DFT results

compound; symmetry; method; calculated band gap E_g [eV]; experiment
Y3AuCu2; P4/mmm; optB88-vdW; 0.00; -
Mg2Si (magnesium silicide); Fm-3m, #225; rSCAN; 0.38; band gap 0.77 eV (cubic)